First-principles data

interstitially incorporated Mo in amorphous TiB2, relaxed from the largest voids, site-averaged by RPBE on r2SCAN geometries (remark: the same calculation in r2SCAN missed its lab check; a learned potential made the glass; the glass settled further at some sites; an estimate, as the glass settled further at some sites; single hops understate the barrier to diffusion) => E_sol at the TS of the minimum-barrier hop (vs. bulk Mo) 1.76 eV
interstitially incorporated Zn in amorphous W39Si23N38, relaxed from the largest voids, site-averaged by r2SCAN (remark: this method missed its lab check; a learned potential made the glass; an estimate, as the glass settled further at some sites; the glass settled further at some sites; single hops understate the barrier to diffusion) => E_sol at the TS of the minimum-barrier hop (vs. bulk Zn) 1.62 eV